PBEsol+DMFT run on CoCu5Al in I4mm finished: largest long-lived d-shell local moment in the paramagnetic state = 1.217 μ_B, largest instantaneous d-shell moment m_inst = 1.691 μ_B, quasiparticle mass renormalization = 3.432
PBEsol+DMFT run on Sc4PtNi2Al in R-3m finished: largest long-lived d-shell local moment in the paramagnetic state = 0.110 μ_B, largest instantaneous d-shell moment m_inst = 1.021 μ_B, quasiparticle mass renormalization = 1.153
PBEsol+DMFT run on In2RhV5 in P-4m2, +4.5% shear, axes [100] and [001] finished: largest long-lived d-shell local moment in the paramagnetic state = 0.370 μ_B, largest instantaneous d-shell moment m_inst = 2.001 μ_B, quasiparticle mass renormalization = 1.391
PBEsol+DMFT run on Ni3Pd2Fe2 in C2/m, (001)-plane biaxial strain: +0.8% finished: largest long-lived d-shell local moment in the paramagnetic state = 2.608 μ_B, largest instantaneous d-shell moment m_inst = 2.808 μ_B
PBEsol+DMFT run on TiSc2N3 in P-3m1 finished: largest long-lived d-shell local moment in the paramagnetic state = 0.069 μ_B, largest instantaneous d-shell moment m_inst = 1.371 μ_B, quasiparticle mass renormalization = 1.122
PBEsol+DMFT run on Ni2Co3Cu in Amm2 finished: largest long-lived d-shell local moment in the paramagnetic state = 1.024 μ_B, largest instantaneous d-shell moment m_inst = 1.648 μ_B, quasiparticle mass renormalization = 2.450
PBEsol+DMFT run on FeRb2F5 in P4/mmm, +3% strain along the [001] axis, no transverse cell relaxation finished: largest long-lived d-shell local moment in the paramagnetic state = 4.799 μ_B, largest instantaneous d-shell moment m_inst = 4.818 μ_B
PBEsol+DMFT run on GaZnTiMg in Pmmm finished: largest long-lived d-shell local moment in the paramagnetic state = 0.286 μ_B, largest instantaneous d-shell moment m_inst = 1.743 μ_B, quasiparticle mass renormalization = 1.277